{"compound": "a-InGaO (In:Ga = 3:1)", "system": "Ga atom (bonded to 4 O; 3.96 Å from the defect) at interstitial H (charge +1; as a hydroxyl; nearest metals Ga at 2.2 Å, In at 2.6 Å, In at 2.6 Å, In at 2.7 Å and In at 2.7 Å)", "method": "r2SCAN meta-GGA", "remark": "such values missed their lab check; a learned potential made the glass", "⁷¹Ga quadrupole coupling constant (C_Q) [MHz]": -14.4, "quadrupolar asymmetry parameter ηQ": 0.89}
{"compound": "amorphous In-Ga-Zn-O (In:Ga:Zn = 1:4:1)", "system": "Ga atom (bonded to 4 O; 3.05 Å from the defect) at an O vacancy (charge +2; the missing O was bonded to 3 Ga; nearest metals Ga at 2.3 Å, Ga at 2.3 Å, Ga at 2.9 Å, Zn at 3.0 Å and Ga at 3.0 Å)", "method": "LAK on r²SCAN geometries", "remark": "such values missed their lab check; a learned potential made the glass; includes a lasting rearrangement of the glass", "⁷¹Ga quadrupole coupling constant (C_Q) [MHz]": -16.9}
{"compound": "a-GaZnO (Ga:Zn = 5:1)", "system": "Ga atom (bonded to 5 O; 3.83 Å from the defect) at interstitial H (charge +1; as a hydroxyl; nearest metals Ga at 2.3 Å, Ga at 2.5 Å, Zn at 2.6 Å, Ga at 2.6 Å and Zn at 3.1 Å)", "method": "r2SCAN meta-GGA", "remark": "such values missed their lab check; a learned potential made the glass", "⁷¹Ga quadrupole coupling constant (C_Q) [MHz]": -11.2, "quadrupolar asymmetry parameter ηQ": 0.41}
{"compound": "amorphous In-Ga-Zn-O (In:Ga:Zn = 2:3:1)", "system": "Ga atom (bonded to 5 O; 2.96 Å from the defect) at an O vacancy holding one H (charge -1; as H on metal; the missing O was bonded to 2 In and 2 Ga; nearest metals In at 1.6 Å, In at 2.1 Å, Ga at 2.2 Å, Ga at 2.3 Å and Zn at 3.4 Å)", "method": "r2SCAN meta-GGA", "remark": "such values missed their lab check; a learned potential made the glass; metals trap two of the electrons, and in HSE06 such forms are almost never as stable as charge +1", "⁷¹Ga quadrupole coupling constant (C_Q) [MHz]": 9.7, "quadrupolar asymmetry parameter ηQ": 0.53}
{"compound": "a-InGaO (In:Ga = 1:2)", "system": "Ga atom (neighbours O at 1.83, 1.88 and 1.91 Å; H at 1.52 Å; nearest metal Ga at 3.09 Å; 1.52 Å from the defect) at interstitial H (charge -1; as H on metal; nearest metals Ga at 1.5 Å, Ga at 2.8 Å, Ga at 3.0 Å, Ga at 3.3 Å and In at 3.4 Å)", "method": "LAK on r²SCAN geometries", "remark": "such values missed their lab check; a learned potential made the glass; usually not the lowest form at this charge", "⁷¹Ga quadrupole coupling constant (C_Q) [MHz]": -35.2, "quadrupolar asymmetry parameter ηQ": 0.55}
{"compound": "amorphous In-Ga oxide (In:Ga = 1:5)", "system": "Ga atom (bonded to 5 O at 1.87 to 2.14 Å), defect-free, quenched sample 3", "method": "r²SCAN with semicore states", "remark": "such values missed their lab check; a learned potential made the glass", "⁷¹Ga quadrupole coupling constant (C_Q) [MHz]": -20.7}
{"compound": "amorphous In-Ga-Zn-O (In:Ga:Zn = 3:2:1)", "system": "Ga atom (bonded to 4 O; 3.48 Å from the defect) at an O vacancy holding one H (charge -1; as H on metal; the missing O was bonded to 1 In, 2 Ga and 1 Zn; nearest metals Ga at 1.8 Å, Ga at 2.2 Å, In at 2.5 Å, Ga at 3.0 Å and Zn at 3.2 Å)", "method": "LAK on r²SCAN geometries", "remark": "such values missed their lab check; a learned potential made the glass; it may ionize in a larger cell; metals trap two of the electrons, and in HSE06 such forms are almost never as stable as charge +1; includes a lasting rearrangement of the glass", "⁷¹Ga quadrupole coupling constant (C_Q) [MHz]": -11.7}
{"compound": "a-InGaO (In:Ga = 1:1)", "system": "Ga atom (bonded to 4 O; 3.48 Å from the defect) at an O vacancy (charge +2; the missing O was bonded to 3 Ga; nearest metals Ga at 2.2 Å, Ga at 2.2 Å, Ga at 2.8 Å, Ga at 2.9 Å and Ga at 3.5 Å)", "method": "r2SCAN meta-GGA", "remark": "such values missed their lab check; a learned potential made the glass", "⁷¹Ga quadrupole coupling constant (C_Q) [MHz]": -13.4, "quadrupolar asymmetry parameter ηQ": 0.47}
{"compound": "a-Ga2O3", "system": "Ga atom (bonded to 4 O; 3.18 Å from the defect) at interstitial H (charge -1; as a hydroxyl; nearest metals Ga at 2.4 Å, Ga at 2.5 Å, Ga at 2.7 Å, Ga at 2.9 Å and Ga at 3.2 Å)", "method": "HSE06 on r²SCAN geometries", "remark": "such values missed their lab check; a learned potential made the glass; metals trap two of the electrons; includes a lasting rearrangement of the glass; the sign means little, as η is near 1", "⁷¹Ga quadrupole coupling constant (C_Q) [MHz]": 8.5}
{"compound": "amorphous In-Ga-Zn oxide (In:Ga:Zn = 1:3:2)", "system": "Ga atom (bonded to 4 O at 1.83 to 1.89 Å) (the lower in coupling of 2 such), defect-free, quenched sample 8", "method": "LAK on r²SCAN geometries", "remark": "such values missed their lab check; a learned potential made the glass", "⁷¹Ga quadrupole coupling constant (C_Q) [MHz]": -7.7}
{"compound": "amorphous In-Ga-Zn oxide (In:Ga:Zn = 3:1:1)", "system": "Ga atom (bonded to 5 O; to 6 O without the defect; 2.21 Å from the defect) at an O vacancy holding one H (charge +1; as H on metal; the missing O was bonded to 1 In and 2 Ga; nearest metals Ga at 1.9 Å, Ga at 2.2 Å, In at 2.8 Å, In at 3.4 Å and In at 3.5 Å)", "method": "LAK on r²SCAN geometries", "remark": "such values missed their lab check; a learned potential made the glass", "⁷¹Ga quadrupole coupling constant (C_Q) [MHz]": 21.0}
{"compound": "a-GaZnO (Ga:Zn = 1:1)", "system": "Ga atom (with a share of the trapped electrons; neighbours O at 1.86, 1.87 and 1.92 Å; nearest metal Ga at 2.63 Å; 1.62 Å from the defect) at an O vacancy (charge 0; the missing O was bonded to 2 Ga and 1 Zn; nearest metals Ga at 1.5 Å, Ga at 1.6 Å, Zn at 2.3 Å, Zn at 3.3 Å and Ga at 3.6 Å)", "method": "LAK on r²SCAN geometries", "remark": "such values missed their lab check; a learned potential made the glass", "⁷¹Ga quadrupole coupling constant (C_Q) [MHz]": 17.6, "quadrupolar asymmetry parameter ηQ": 0.62}